Simulation summary

According to MACE-MPA-0+D3(BJ) (machine-learned potential), Bi2OS2 (space group #129) has a lowest optical phonon at the zone centre (negative if imaginary) of 26.38 cm⁻¹.

At the HSE06 level, CdPdAu6 (space group I4/mmm) shows a lowest optical phonon at the zone centre (negative if imaginary) of 56.17 cm⁻¹.

According to PBEsol, Ga4NP2As (space group #160) has a volume of 18.5 Å³/atom.

According to PBEsol, PbMg4Se5 (space group Imm2) has a volume of 28.2 Å³/atom.

At the PET-OMat-S (machine-learned potential) level, AgCa3 (space group #221) shows a formation energy of -0.06 eV/atom.

At the WC level, Heusler GaMnCo2 (space group #225) (biaxial ε_∥ = +1%, (111) plane) shows a density of states within about 0.2 eV of the Fermi level of 0.601 states/eV per atom, a mean Fermi velocity of 1.878 10⁵ m/s, a spin polarisation near the Fermi level of 70.41 % and a largest spin moment on one atom of 2.649 μB. In experiments on unstrained GaMnCo2 (L21, Fm-3m), the ordered moment is 3 μB (for Mn).

At the LDA level, Ta2S5 (space group C2/m) shows a calculated band gap of 0.00 eV.

According to HSE06+D3(BJ), zirconium tritelluride (ZrTe3) (space group #11) has a density of states within about 0.4 eV of the Fermi level of 0.188 states/eV per atom.

At the PBEsol level, MoW2N6 (space group C222) (remark: without LO-TO splitting) shows a highest zone-center phonon frequency of 1171 cm-1.

At the PET-OMAD-S (machine-learned potential) level, Hg3ZnSe2STe (space group Cm) shows a volume of 27.5 Å³/atom.

At the r2SCAN level, LiGaS2 (space group P-4m2) (on the lattice of LiInS2) shows a mean distance to the nearest neighbour of 2.412 Å and a mean distance from the Ga site to its 4 nearest neighbours of 2.373 Å.

At the PET-OMat-S (machine-learned potential) level, NiPt2Fe (space group #123) shows a lowest optical phonon at the zone centre (negative if imaginary) of 96.47 cm⁻¹.